Calculated properties

Calculations on an interstitial C defect in the near-interface region of a SiO$_2$/4H-SiC(11$\bar{2}$0) stack (4.7 Å into the amorphous SiO2 from interface 1, bonded to 2 O + 1 Si at charge +2, bonded to 1 O + 2 Si at charge -2, Fermi level at the VBM of 4H-SiC, against graphite) with r2SCAN meta-GGA (remark: one site in one model; includes a wider rearrangement of the stack; not checked against measurements) yield a formation energy (charge 0) of 4.65 eV.
Calculations on Si-terminated IrSi(011) slab (axes b < a < c) carrying adsorbed CN with rev-vdW-DF2 (remark: this method missed its lab check) yield a formation energy (against CH4(g), NH3(g) and H2(g)) of 2.37 eV.
Calculations on adsorbed CH3CH2C(O)CCHCHC on Co(0001) with r2SCAN+rVV10//rev-vdW-DF2 (remark: the same calculation in rev-vdW-DF2 missed its lab check; its magnetic state may differ from rev-vdW-DF2's) yield a formation energy (against CH4(g), H2O(g) and H2(g)) of 7.80 eV.
With rev-vdW-DF2, we obtain for CH$_2$NCH$_2$(ads) on NiSi(111) with Ni/Si termination (remark: this method missed its lab check) a formation energy (against CH4(g), NH3(g) and H2(g)) of 1.18 eV.
With RPBE//rev-vdW-DF2, we obtain for CH$_3$NC(CH$_2$)NCH* on Ru(10$\bar{1}$1) (remark: the same calculation in rev-vdW-DF2 missed its lab check) a formation energy (against CH4(g), NH3(g) and H2(g)) of 5.81 eV.
Calculations on Mo(NH$_3$)(CO)$_3$* on the Mo/N-terminated β-Mo$_2$N(001) surface with r2SCAN+rVV10//rev-vdW-DF2 (remark: the same calculation in rev-vdW-DF2 missed its lab check) yield a formation energy (against Mo(s), CH4(g), H2O(g), NH3(g) and H2(g)) of 2.83 eV.
Calculations on W(CH$_3$)$_5$* on W(110) with RPBE//rev-vdW-DF2 (remark: the same calculation in rev-vdW-DF2 missed its lab check; some starts fell apart, so it may be short-lived) yield a formation energy (against W(s), CH4(g) and H2(g)) of 4.77 eV.
Calculations on O interstitial in amorphous InGaZnO$_4$ (cooling rate 270 K/ps) (at a site where it rests at charge 0 as a peroxide ion, with O bonded to In at 2.17 Å, In at 2.23 Å, In at 2.24 Å, and O bonded to Ga at 1.90 Å, In at 2.25 Å, Fermi level at the conduction band minimum, against ½O2) with HSE06 hybrid DFT (remark: a learned potential made the glass; not checked against measurements, and a related check on crystals missed; a single hole may be bound too weakly; one site in one model; a lower form of another sort isn't counted) yield a formation energy (charge -1) of 0.34 eV.
Calculations on N on O's site in amorphous In-Ga oxide (In:Ga = 2:1) (at an O site originally bonded to Ga at 1.83 Å, In at 2.11 Å, In at 2.19 Å, Fermi level at the conduction band minimum, against ½N2 and ½O2) with r2SCAN meta-GGA (remark: a learned potential made the glass; not checked against measurements, and a related check on crystals missed; one site in one model) yield a formation energy (charge +1) of 5.43 eV and a formation energy (charge -1) of 4.47 eV.
With RPBE//rev-vdW-DF2, we obtain for Ta((CH3)3CNH2)(NH2) adsorbed on N-terminated ε-TaN(10-11) (remark: the same calculation in rev-vdW-DF2 missed its lab check) a formation energy (against Ta(s), CH4(g), NH3(g) and H2(g)) of 2.32 eV.
Calculations on SiFN(CH3)2 adsorbed on Si-terminated tetragonal WSi2(112) with rev-vdW-DF2 (remark: this method missed its lab check) yield a formation energy (against CH4(g), NH3(g), SiH4(g), HF(g) and H2(g)) of -0.76 eV.
Calculations on CH$_2$CNHCH$_2$* on Ni(111) with RPBE//rev-vdW-DF2 (remark: the same calculation in rev-vdW-DF2 missed its lab check) yield a formation energy (against CH4(g), NH3(g) and H2(g)) of 4.91 eV.
With HISS, we obtain for substitutional N on the O site in amorphous In-Ga-O (In:Ga = 1:1) (O site originally coordinated by two Ga (1.82, 2.01 Å) and two In (2.16, 2.20 Å), Fermi level at the CBM, relative to ½N$_2$ and ½O$_2$) (remark: a learned potential made the glass; not checked against measurements, and a related check on crystals missed; a single hole may be bound too weakly; one site in one model) a formation energy (charge 0) of 4.87 eV.
Calculations on CHCHCHC(C)CH adsorbed on Ni-terminated δ-Ni2Si(100) (axes b < a < c) with optB88-vdW//rev-vdW-DF2 (remark: the same calculation in rev-vdW-DF2 missed its lab check) yield a formation energy (against CH4(g) and H2(g)) of 7.73 eV.
With r2SCAN+rVV10//rev-vdW-DF2, we obtain for N(CH3)2 adsorbed on Si-terminated ZrSi2(021) (axes c < a < b) (remark: the same calculation in rev-vdW-DF2 missed its lab check) a formation energy (against CH4(g), NH3(g) and H2(g)) of 0.63 eV.
With r2SCAN+rVV10//rev-vdW-DF2, we obtain for Ti(cyclo[CCHCHCHCHCH]) adsorbed on Al-terminated Al3Ti(110) (remark: the same calculation in rev-vdW-DF2 missed its lab check; may include the slab's own magnetism) a formation energy (against Ti(s), CH4(g) and H2(g)) of 6.36 eV.
With optB88-vdW//rev-vdW-DF2, we obtain for SiOC(CH3)(CHC(CH3)(O)) adsorbed on Ir(211) (remark: the same calculation in rev-vdW-DF2 missed its lab check) a formation energy (against CH4(g), H2O(g), SiH4(g) and H2(g)) of 0.64 eV.
Calculations on Ir(CH3NC(CH3)NCH2)(CO)2 adsorbed on Al/Ir-terminated IrAl(110) with r2SCAN+rVV10//rev-vdW-DF2 (remark: the same calculation in rev-vdW-DF2 missed its lab check) yield a formation energy (against Ir(s), CH4(g), NH3(g), H2O(g) and H2(g)) of 7.39 eV.
With rev-vdW-DF2, we obtain for chain-C6 adsorbed on Rh(111) (chain-C6: a chain of bare carbon atoms) (remark: this method missed its lab check) a formation energy (against CH4(g) and H2(g)) of 10.07 eV.
Calculations on hydrogen interstitial close to the amorphous SiO$_2$/amorphous InGaZnO$_4$ interface (distance to interface 1 = 5.3 Å, in a-InGaZnO$_4$, CN(O) = 1 at q = +1, CN(Ga) = 1 at q = -1, E$_F$ - E$_{VBM}$(a-InGaZnO$_4$) = 0, μ referenced to H$_2$ molecules) with HISS (remark: one site in one model; not checked against measurements) yield a formation energy (charge +1) of -3.58 eV and a formation energy (charge -1) of 4.62 eV.
With optB88-vdW//rev-vdW-DF2, we obtain for CH$_3$NCH adsorbate on Mo$_3$Si(110), Si-terminated (remark: the same calculation in rev-vdW-DF2 missed its lab check) a formation energy (against CH4(g), NH3(g) and H2(g)) of 1.87 eV.
Calculations on BHOCH(CH2N(CH3)2)(CH3) adsorbed on Cu(111) with rev-vdW-DF2 (remark: this method missed its lab check) yield a formation energy (against BH3(g), H2O(g), CH4(g), NH3(g) and H2(g)) of 2.24 eV.
Calculations on interstitial Cl in amorphous In-Ga-Zn oxide (In:Ga:Zn = 1:3:6) (at a site where it rests at charge -1 as a chloride ion, with Cl bonded to Zn at 2.28 Å, Zn at 2.34 Å, Fermi level at the conduction band minimum, against ½Cl2) with r2SCAN meta-GGA (remark: a learned potential made the glass; not checked against measurements; one site in one model) yield a formation energy (charge -1) of -1.01 eV.
With r2SCAN+rVV10//rev-vdW-DF2, we obtain for Co(NO) adsorbed on Si-terminated CoSi2(111) precovered with 2.7 Co per nm² (1.12 nm² cell) (remark: the same calculation in rev-vdW-DF2 missed its lab check on clean surfaces; may include the slab's own magnetism; the program warned about an electronic state) a formation energy (against Co(s), NH3(g), H2O(g) and H2(g)) of 2.04 eV and a change in adsorption energy from the clean surface (positive if weaker) of 0.45 eV.